Computed values

| compound | space group | method | result | expt. |
|---|---|---|---|---|
| strontium indium phosphide (Sr$_3$InP$_3$) | Pnma | phonons at Γ and the response to a field (r2SCAN+rVV10) | relative permittivity ε$_r$ (static, AMSET input) 15.9; polar phonon effective energy ħω_eff 30 meV | - |
| Kurrol's salt (NaPO$_3$) | P2$_1$/c | r²SCAN | formation enthalpy -2.40 eV/atom | NaPO3 (phase not stated): formation enthalpy = -288.6 kcal/mol (298 K) |